DFT-PBEsol predicts that the neutral Si vacancy (10-fold site) in rhombohedral NiTiSi$_{4}$ (R-3m) (24-atom cell) has a density of states within about 0.4 eV of the Fermi level of 0.353 states/eV per atom.
AM05 gives Au substituting for Cd in rhombohedral ordered Cd$_{0.5}$Hg$_{0.5}$S$_{0.5}$Se$_{0.5}$ (R3m) (1 in 7) (remark: doubtful: it includes the strain energy of another functional's geometry) a substitution energy of 2.32 eV.